Calculated properties

zinc-blende CdS (F-43m) was studied in DFT-PBEsol, where its VRH shear modulus G equals 17.51 GPa, its modulus of elasticity (Hill average) equals 47.97 GPa, its elastic stiffness constant C11 equals 74.25 GPa, its elastic stiffness constant C12 equals 54.95 GPa, its elastic stiffness constant C44 equals 26.08 GPa and its ν_H equals 0.370. Experiment gives CdS (hexagonal, P63mc) a shear modulus of 15 GPa (polycrystal, 293 K), a Young's modulus of 42 GPa (polycrystal, 293 K) and a Poisson's ratio of 0.38 (polycrystal, 293 K). Within WC, the (11-20) face of ordered Hg0.5Zn0.5Te (R3m, #160) (thickness t = 8.9 Å) is found to have an electron affinity of 3.97 eV. Within DFT-PBEsol, GaAl2In2Sb5 (Cm) is found to have a V/N of 31.2 Å³/atom. cubic aluminium fluoride was studied in DFT-r2SCAN (remark: doubtful), where its directionally averaged hole effective mass (harmonic mean) equals 2.229 mₑ. Within MACE-MPA-0 (machine-learned potential), the (0001) face of hexagonal sodium bismuthide (P63/mmc, #194) (thickness t = 9.6 Å) is found to have a surface formation energy of 0.21 J m⁻². Within DFT-PBEsol, GeSi7 (Pm) is found to have a V/N of 20.3 Å³/atom. The (1 0 1) face of CuTh2 (I4/mcm, #140) (thickness t = 4.4 Å) was studied in r2SCAN+D3(BJ), where its vacuum work function equals 3.11 eV. C substituting for N in BrNNa2 (P-6m2, #187) (1/8 substitution) was studied in DFT-r2SCAN, where its density of states within about 0.4 eV of the Fermi energy equals 0.274 states/eV per atom.